1. wurtzite gallium(III) nitride, Co_i defect, charge +2, spin 3/2, about C3v symmetry, nucleus: Ga with 4 N at 1.93 to 2.00 Å, 4.03 Å from the atom with the most spin, mean of 3 alike: DD-PBE0 on HSE06 geometries (remark: the isotropic part lacks core polarization) isotropic ⁶⁹Ga hyperfine coupling a 24.5 MHz, axial ⁶⁹Ga hyperfine coupling b (A∥ = a + 2b) 2.62 MHz